r2SCAN run on K2AgF4 in P21/c finished: square root of the per-axis mean-square displacement (MSD) of K at 298 K = 0.133 Å, square root of the per-axis mean-square displacement (MSD) of Ag at 298 K = 0.115 Å, square root of the per-axis mean-square displacement (MSD) of F at 298 K = 0.139 Å
r²SCAN+U run on CrVF6 in R-3 finished: square root of the per-axis mean-square displacement (MSD) of Cr at 298 K = 0.069 Å, square root of the per-axis mean-square displacement (MSD) of V at 298 K = 0.069 Å, square root of the per-axis mean-square displacement (MSD) of F at 298 K = 0.099 Å
r²SCAN+U run on monoclinic Ca2HfWO6 in P21/c finished: square root of the per-axis mean-square displacement (MSD) of Ca at 298 K = 0.084 Å, square root of the per-axis mean-square displacement (MSD) of Hf at 298 K = 0.056 Å, square root of the per-axis mean-square displacement (MSD) of W at 298 K = 0.052 Å, square root of the per-axis mean-square displacement (MSD) of O at 298 K = 0.083 Å
r²SCAN+rVV10 run on rhombohedral P finished: square root of the per-axis mean-square displacement (MSD) of P at 298 K = 0.078 Å
r2SCAN run on KLaFe(CN)6 in P-31c finished: square root of the per-axis mean-square displacement (MSD) of K at 298 K = 0.179 Å, square root of the per-axis mean-square displacement (MSD) of La at 298 K = 0.135 Å, square root of the per-axis mean-square displacement (MSD) of Fe at 298 K = 0.114 Å, square root of the per-axis mean-square displacement (MSD) of C at 298 K = 0.136 Å, square root of the per-axis mean-square displacement (MSD) of N at 298 K = 0.174 Å
r²SCAN+rVV10 run on tetragonal ZnInAlSe4 in I-4 finished: square root of the per-axis mean-square displacement (MSD) of Zn at 298 K = 0.117 Å, square root of the per-axis mean-square displacement (MSD) of In at 298 K = 0.109 Å, square root of the per-axis mean-square displacement (MSD) of Al at 298 K = 0.107 Å, square root of the per-axis mean-square displacement (MSD) of Se at 298 K = 0.106 Å
r²SCAN+rVV10 run on monoclinic Ba2GdCl7 in P21/c finished: square root of the per-axis mean-square displacement (MSD) of Ba at 298 K = 0.121 Å, square root of the per-axis mean-square displacement (MSD) of Gd at 298 K = 0.104 Å, square root of the per-axis mean-square displacement (MSD) of Cl at 298 K = 0.142 Å
r²SCAN+U run on perovskite CaMoO3 finished: square root of the per-axis mean-square displacement (MSD) of Ca at 298 K = 0.082 Å, square root of the per-axis mean-square displacement (MSD) of Mo at 298 K = 0.053 Å, square root of the per-axis mean-square displacement (MSD) of O at 298 K = 0.080 Å
r2SCAN run on monoclinic Tb3ONSe2 in C2/m finished: square root of the per-axis mean-square displacement (MSD) of Tb at 298 K = 0.072 Å, square root of the per-axis mean-square displacement (MSD) of O at 298 K = 0.078 Å, square root of the per-axis mean-square displacement (MSD) of N at 298 K = 0.078 Å, square root of the per-axis mean-square displacement (MSD) of Se at 298 K = 0.090 Å
r²SCAN+rVV10 run on tetragonal PdBi2 in I4/mmm finished: square root of the per-axis mean-square displacement (MSD) of Pd at 298 K = 0.149 Å, square root of the per-axis mean-square displacement (MSD) of Bi at 298 K = 0.125 Å
r2SCAN run on Li4SnS4 in Pnma finished: square root of the per-axis mean-square displacement (MSD) of Li at 298 K = 0.182 Å, square root of the per-axis mean-square displacement (MSD) of Sn at 298 K = 0.108 Å, square root of the per-axis mean-square displacement (MSD) of S at 298 K = 0.119 Å
r2SCAN run on monoclinic LiMgAl3H12 in P21/c finished: square root of the per-axis mean-square displacement (MSD) of Li at 298 K = 0.177 Å, square root of the per-axis mean-square displacement (MSD) of Mg at 298 K = 0.142 Å, square root of the per-axis mean-square displacement (MSD) of Al at 298 K = 0.148 Å, square root of the per-axis mean-square displacement (MSD) of H at 298 K = 0.228 Å
r2SCAN run on monoclinic Ba2CuPO in P21/m finished: square root of the per-axis mean-square displacement (MSD) of Ba at 298 K = 0.100 Å, square root of the per-axis mean-square displacement (MSD) of Cu at 298 K = 0.101 Å, square root of the per-axis mean-square displacement (MSD) of P at 298 K = 0.097 Å, square root of the per-axis mean-square displacement (MSD) of O at 298 K = 0.112 Å
r2SCAN run on monoclinic SmZrF7 in P21/c finished: square root of the per-axis mean-square displacement (MSD) of Sm at 298 K = 0.077 Å, square root of the per-axis mean-square displacement (MSD) of Zr at 298 K = 0.078 Å, square root of the per-axis mean-square displacement (MSD) of F at 298 K = 0.131 Å
r²SCAN+rVV10 run on orthorhombic CaY2Se4 in Imma finished: square root of the per-axis mean-square displacement (MSD) of Ca at 298 K = 0.099 Å, square root of the per-axis mean-square displacement (MSD) of Y at 298 K = 0.091 Å, square root of the per-axis mean-square displacement (MSD) of Se at 298 K = 0.093 Å
r2SCAN run on tetragonal La2Pt2O5 in P42/m finished: square root of the per-axis mean-square displacement (MSD) of La at 298 K = 0.070 Å, square root of the per-axis mean-square displacement (MSD) of Pt at 298 K = 0.060 Å, square root of the per-axis mean-square displacement (MSD) of O at 298 K = 0.076 Å